Simulation summary

La2CuScO6 in P21/c, monoclinic / an independent-particle absorption spectrum (r2SCAN+U) / theoretical maximum solar cell efficiency for a film 100 nm thick 27.0 %